Calculated properties

PET-OMat-S (machine-learned potential) run on Sc2InAlN4 (P2/m, no. 10) finished: volume = 11.2 Å³ per atom
PBE run on Ba2Bi2O5 (P2_1/c, no. 14), -1.2% biaxial strain in the (001) plane finished: volume = 19.5 Å³ per atom
MACE-MPA-0 (machine-learned potential) run on Fe2Pt3Ni3 (P4mm), +2% uniaxial strain along [001] finished: volume = 13.3 Å³ per atom
r2SCAN run on Cd2LiGe (F-43m, no. 216), at 4.5 GPa finished: volume = 18.2 Å³ per atom
AM05 run on InGaNAs (R3m, no. 160) finished: volume = 19.3 Å³ per atom
PBEsol run on ordered Sc0.6Al0.4N (I4/mmm, no. 139) finished: volume = 10.1 Å³ per atom
SevenNet-l3i5 (machine-learned potential) run on Na4SiCO6 (C2, no. 5), at 8 GPa finished: volume = 11.7 Å³ per atom
PBEsol run on chalcopyrite MgSiAs2 (I-42d) finished: volume = 23.4 Å³ per atom